amorphous SiO2 surface bearing 4.1 OH groups per nm², reaction O-H* + HfCp2Me2 → O-Hf(C5H5)2Me* + CH4 (HfCp2Me2 = bis(cyclopentadienyl)dimethylhafnium), 1.45 nm² cell
functional: rev-vdW-DF2//r²SCAN+rVV10
remark: not checked against measurements; one patch of a glass that a learned potential made; the slab has a lower form
energy change of reaction from isolated reactants to adsorbed products: -2.57 eV
reaction energy between isolated reactants and isolated products: -2.42 eV
desorption energy of the gaseous by-product: 0.15 eV

Al(CH3)Br2* dissociation to Al(CH3)Br* + Br* on the Al3Sc(111) surface exposing both Al and Sc
functional: rev-vdW-DF2
remark: this method puts whole depositions too far uphill
reaction energy E_rxn, non-interacting separate adsorbates: -0.19 eV

otherwise H-covered Si(001) with a (2×1) reconstruction, reaction SiH2(g) → SiH2* (addition to dangling bonds; the Si atom bridges the two sites) at the two atoms of one dimer (bare Ge and bare Ge), 2.36 nm² cell
functional: RPBE//r²SCAN+rVV10
remark: not checked against measurements; a structure isn't fully relaxed; other bonds change too; the product isn't quite the equation's
reaction energy with the separated reactants as the zero of energy, to the product: -1.84 eV

Mo(C6H6)(CO)3* fragmentation step giving Mo(C6H6)(CO)2* + CO* on an Mo(110) slab
functional: rev-vdW-DF2
remark: this method puts whole depositions too far uphill
reaction energy E_rxn, non-interacting separate adsorbates: -0.23 eV

Nb(110) with 3.3 Br/nm² on the terrace, etch step *NbBr2 + *Br → NbBr3(g) (the Nb is an adatom, and takes Br from the terrace), 1.23 nm² cell
functional: r²SCAN+rVV10
remark: not checked against measurements; the open-shell product is less sure
reaction energy to the separated products: 5.91 eV
product desorption energy: 5.70 eV

surface step CHCHCHCHCHO* + O* → CHCHCHCCHO* + OH* on the (111) face of iridium
functional: optB88-vdW//rev-vdW-DF2
remark: not checked against measurements
reaction energy E_rxn, non-interacting separate adsorbates: 0.06 eV

amorphous TiO2 surface bearing 4.1 OH groups per nm², reaction O-H* + MoCp2H2 → O-MoH(C5H5)2* + H2 (MoCp2H2 = bis(cyclopentadienyl)dihydridomolybdenum), 1.46 nm² cell
functional: HSE06-D3(BJ)//r²SCAN+rVV10
remark: not checked against measurements; one patch of a glass that a learned potential made
energy change of reaction from isolated reactants to adsorbed products: -0.59 eV
reaction energy between isolated reactants and isolated products: -0.51 eV
desorption energy of the gaseous by-product: 0.08 eV

clean (11-20) surface of GaN, reaction Mg (adatom) + Ga (top layer) → Mg (top layer) + Ga (adatom) (an adatom's exchange into the top layer), 1.14 nm² cell
functional: rev-vdW-DF2//r²SCAN+rVV10
remark: not checked against measurements
reaction energy (negative = exothermic): -0.80 eV

surface step CHCCHCCCH* + O* → CHCCCHCC* + OH* on the (10-11) face of ruthenium
functional: optB88-vdW//rev-vdW-DF2
remark: not checked against measurements
reaction energy E_rxn, non-interacting separate adsorbates: 0.56 eV

reaction SiClI2* → SiClI* + I* on Si-terminated ZrSi2(021) (axes c < a < b)
functional: r²SCAN+rVV10//rev-vdW-DF2
remark: not checked against measurements
reaction energy E_rxn, non-interacting separate adsorbates: -1.05 eV

reaction H2* + Cl* → HCl* + H* on Si-terminated C49-TiSi2(021) (axes a < c < b)
functional: optB88-vdW//rev-vdW-DF2
remark: not checked against measurements
reaction energy E_rxn, non-interacting separate adsorbates: 0.91 eV

surface decomposition of SiH2Cl2* to SiHCl2* + H* on the Si termination of CoSi2(111)
functional: rev-vdW-DF2
remark: not checked against measurements
reaction energy E_rxn, non-interacting separate adsorbates: -1.04 eV